DFT results

| compound | symmetry | case | theory | remark | result | measured |
|---|---|---|---|---|---|---|
| WVS4 | Pmma | sheet, 1 layer | r²SCAN | doubtful: it includes the strain energy of another functional's geometry | formation energy -0.92 eV per atom | - |
| KTlCl2 | R3m | (11-20) surface, 10.8 Å film | HSE06 | - | calculated smallest direct gap 4.763 eV | - |
| SrMgZn | P4/nmm, no. 129 | (101) surface plane, 7.9 Å film | HSE03 | - | work function 3.33 eV | - |
| Fe₄Co₈InGa₃ | Pm3̄m, no. 221 | - | r²SCAN | - | formation energy -0.19 eV per atom | - |
| Fe11Si5 | Pm-3m | As substituting for Fe (next to 8 Fe), 1 in 22 | PBEsol | - | density of states within about 0.4 eV of the Fermi level 0.662 states/eV per atom; spin polarisation near the Fermi level 37.30 %; net spin moment of the cell 21.01 μB; largest spin moment on one atom 2.655 μB | - |
| Zr3IrRh2Zn3 | P31m | neutral Rh vacancy, 27-atom cell | r²SCAN | - | mean outward shift of the defect site's first shell of neighbours -0.008 Å; largest shift of a host atom 0.090 Å | - |
| Pt₁₃Ag₃ | P6̄m2, no. 187 | neutral Pt monovacancy (next to 2 Ag and 10 Pt), 48-atom cell | HSE03 | - | density of states within about 0.4 eV of the Fermi level 0.801 states/eV per atom | - |
| Mo₃Rh₅ | Amm2, no. 38 | W incorporated on the Mo sublattice (site 3 of 3), 1 in 12 | vdW-DF2 | doubtful: it includes the strain energy of another functional's geometry | substitution energy 0.07 eV | - |
| Pt₅Te | C2/m, no. 12 | - | r²SCAN | - | volume 16.4 Å³ per atom | - |
| WMoSe₂Te₂ | Cm, no. 8 | two-dimensional structure, 1 layer | optB88-vdW | - | hole mass (harmonic mean over directions) 0.554 m_e | - |
| Rb₂PdO₂ | Immm, no. 71 | S incorporated on the O sublattice, 1 in 14 | r²SCAN | - | substitution energy 0.85 eV | - |
| BaCaAsF | - | (101) film, about 8 Å thick (on the ordered crystal's own axes) | HSE06 | - | calculated band gap 1.97 eV | - |
| LaYBi | P4/nmm, no. 129 | - | r²SCAN | - | volume 32.8 Å³ per atom | - |
| Pt₅NiP | P4/mmm, no. 123 | Zn incorporated on the Ni sublattice, 1 in 4 | LDA | doubtful: it includes the strain energy of another functional's geometry | substitution energy -1.40 eV | - |
| pyrite-type MgO₂ | - | Co incorporated on the Mg sublattice, 1 in 16 | PBEsol | doubtful: two programs disagree under PBEsol | net spin moment of the cell 3 μB; largest spin moment on one atom 2.475 μB | - |
| TaMo | P4mm | (110) surface, 4.5 Å film | HSE06 | - | calculated band gap 0.00 eV | - |
| TaCu₅ | P4/mmm, no. 123 | (110) surface plane, 5.7 Å film | r²SCAN | - | mean distance to the nearest neighbour 2.476 Å; distance between the film's outermost nuclei 3.763 Å; shortest distance between two atoms 2.426 Å | - |
| Ta3Sn | Pm-3n | - | r²SCAN | - | lattice constant a 5.294 Å; density 14.81 g/cm³; mean distance to the nearest neighbour 2.725 Å; mean distance from Sn to its 12 nearest neighbours 2.959 Å | a = 5.277 Å (A15) |
| Co₃Al₄ | R3m, no. 160 | (112̄0) surface plane, 5.4 Å film | WC | - | calculated band gap 0.00 eV | - |
| Ta₂W₃Mo₂ | R3̄m, no. 166 | (101̄1) surface plane, 11.4 Å film | LDA | doubtful: it includes the strain energy of another functional's geometry | surface energy 3.89 J/m² | - |
| MnPd₂Ga | I4/mmm, no. 139 | (100) surface plane, 4.0 Å film | r²SCAN | - | surface energy 1.40 J/m² | - |
| ordered Mg₀.₅Cd₀.₅S | Cm, no. 8 | (010) surface plane, 8.1 Å film | LDA | doubtful: it includes the strain energy of another functional's geometry | surface energy 0.69 J/m² | - |
| Sc₃N₂ | R3̄m, no. 166 | - | vdW-DF-cx | - | density of states within about 0.4 eV of the Fermi level 0.593 states/eV per atom | - |
| KCdFBr2 | P21/m | - | HSE06 | - | formation energy -1.80 eV per atom | - |